CN(ads) → C(ads) + N(ads) on Ir(100) by rev-vdW-DF2 (remark: this method missed its lab check) -> activation energy from the adsorbed reactant 1.54 eV